{"compound": "InAl2N3", "space_group": "P3m1", "system": "[0001] axis strained uniaxially by -3%", "method": "DFT (r2SCAN)", "average strain perpendicular to the loading direction [%]": 0.677}
{"compound": "CrRh2Sn", "space_group": "I4/mmm", "system": "-1% uniaxial strain along [110]", "method": "DFT (r2SCAN)", "average strain perpendicular to the loading direction [%]": 0.267}
{"compound": "TiAl3-type Pd3In", "space_group": "I4/mmm", "system": "[110] axis strained uniaxially by +2.25%", "method": "DFT (r2SCAN)", "average strain perpendicular to the loading direction [%]": -0.856}
{"compound": "wurtzite InAs", "system": "[11-20] axis strained uniaxially by +1%", "method": "DFT (r2SCAN)", "average strain perpendicular to the loading direction [%]": -0.272}
{"compound": "Mn2Fe2Ni", "space_group": "I4mm", "system": "[001] axis strained uniaxially by +1%", "method": "DFT (r2SCAN)", "average strain perpendicular to the loading direction [%]": -0.628}
{"compound": "SrAuCuSi2", "space_group": "I-4m2", "system": "[001] axis strained uniaxially by +0.8%", "method": "DFT (r2SCAN)", "average strain perpendicular to the loading direction [%]": -0.265}
{"compound": "YScGaN3", "space_group": "P3m1", "system": "[1-100] axis strained uniaxially by +0.5%", "method": "DFT (r2SCAN)", "average strain perpendicular to the loading direction [%]": -0.169}
{"compound": "CaCdAsH", "space_group": "P63mc", "system": "[11-20] axis strained uniaxially by +0.5%", "method": "DFT (r2SCAN)", "average strain perpendicular to the loading direction [%]": -0.136}
{"compound": "HfZrTiS6", "space_group": "P3m1", "system": "[11-20] axis strained uniaxially by -0.75%", "method": "rVV10", "average strain perpendicular to the loading direction [%]": 0.141}
{"compound": "AcF2I", "space_group": "P-3m1", "system": "-0.8% uniaxial strain along [1-100]", "method": "r2SCAN+D3(BJ)", "average strain perpendicular to the loading direction [%]": 0.225}
{"compound": "4H-ZnS", "space_group": "P63mc", "system": "+2% uniaxial strain along [11-20]", "method": "DFT (r2SCAN)", "average strain perpendicular to the loading direction [%]": -0.588}
{"compound": "Ag2ZnSiS4", "space_group": "I-4", "system": "-0.8% uniaxial strain along [110]", "method": "hybrid DFT (HSE06)", "average strain perpendicular to the loading direction [%]": 0.289}